Nb2MoSn (space group P42/mmc) was studied in r²SCAN, where its bulk modulus equals 191 GPa. Within r²SCAN, Rh2Sr5Sb (space group I4/mcm, No. 140) is found to have an average Bader volume of Sr of 23.6 Å3, an average Bader volume of Rh of 38.5 Å3 and an average Bader volume of Sb of 58.6 Å3.